AlBNP (space group Pmc2_1) | r2SCAN | enthalpy of formation: -0.68 eV atom⁻¹